(221) monoclinic Dy$_2$WO$_6$ surface in C2/c
functional: DFT-r2SCAN
remark: 4f levels left out
ionization potential: 6.61 eV